{"compound": "NaCdSbS3", "space_group": "C2/c, monoclinic", "method": "HSE06 with spin-orbit coupling", "offset of the lowest direct bandgap above the fundamental bandgap (HSE06 hybrid functional with spin–orbit interaction) [eV]": 0.08, "SOC-induced band gap narrowing (HSE06) [eV]": 0.00}
{"compound": "magnesium mercury telluride (MgHg2Te3)", "space_group": "Cc, monoclinic", "method": "HSE06 with spin-orbit coupling", "offset of the lowest direct bandgap above the fundamental bandgap (HSE06 hybrid functional with spin–orbit interaction) [eV]": 0.00, "SOC-induced band gap narrowing (HSE06) [eV]": 0.29}
{"compound": "SiSe", "space_group": "Cmc21", "method": "HSE06 with spin-orbit coupling", "offset of the lowest direct bandgap above the fundamental bandgap (HSE06 hybrid functional with spin–orbit interaction) [eV]": 0.12, "SOC-induced band gap narrowing (HSE06) [eV]": 0.01}
{"compound": "SiAsS", "space_group": "P-1", "method": "HSE06 with spin-orbit coupling", "offset of the lowest direct bandgap above the fundamental bandgap (HSE06 hybrid functional with spin–orbit interaction) [eV]": 0.59, "SOC-induced band gap narrowing (HSE06) [eV]": 0.00}
{"compound": "mercury phosphide (Hg3P8)", "space_group": "P-3m1, trigonal", "method": "HSE06 with spin-orbit coupling", "offset of the lowest direct bandgap above the fundamental bandgap (HSE06 hybrid functional with spin–orbit interaction) [eV]": 0.16, "SOC-induced band gap narrowing (HSE06) [eV]": 0.00}
{"compound": "defect chalcopyrite cadmium indium telluride", "method": "HSE06 with spin-orbit coupling", "offset of the lowest direct bandgap above the fundamental bandgap (HSE06 hybrid functional with spin–orbit interaction) [eV]": 0.00, "SOC-induced band gap narrowing (HSE06) [eV]": 0.32}
{"compound": "Al2CTe", "space_group": "I-42d, tetragonal", "method": "HSE06 with spin-orbit coupling", "offset of the lowest direct bandgap above the fundamental bandgap (HSE06 hybrid functional with spin–orbit interaction) [eV]": 0.00, "SOC-induced band gap narrowing (HSE06) [eV]": 0.13}
{"compound": "alpha-tin monosulfide", "method": "HSE06 with spin-orbit coupling", "offset of the lowest direct bandgap above the fundamental bandgap (HSE06 hybrid functional with spin–orbit interaction) [eV]": 0.30, "SOC-induced band gap narrowing (HSE06) [eV]": 0.02}
{"compound": "YSb3S6", "space_group": "P2_1/m, monoclinic", "method": "HSE06 with spin-orbit coupling", "offset of the lowest direct bandgap above the fundamental bandgap (HSE06 hybrid functional with spin–orbit interaction) [eV]": 0.02, "SOC-induced band gap narrowing (HSE06) [eV]": 0.03}
{"compound": "K2MgTe2", "space_group": "Ibam", "method": "HSE06 with spin-orbit coupling", "offset of the lowest direct bandgap above the fundamental bandgap (HSE06 hybrid functional with spin–orbit interaction) [eV]": 0.00, "SOC-induced band gap narrowing (HSE06) [eV]": 0.10}
{"compound": "CdBeS2", "space_group": "I-42d", "method": "HSE06 with spin-orbit coupling", "offset of the lowest direct bandgap above the fundamental bandgap (HSE06 hybrid functional with spin–orbit interaction) [eV]": 0.00, "SOC-induced band gap narrowing (HSE06) [eV]": 0.01}
{"compound": "CsSb2S4", "space_group": "P-1, triclinic", "method": "HSE06 with spin-orbit coupling", "offset of the lowest direct bandgap above the fundamental bandgap (HSE06 hybrid functional with spin–orbit interaction) [eV]": 0.39, "SOC-induced band gap narrowing (HSE06) [eV]": 0.01}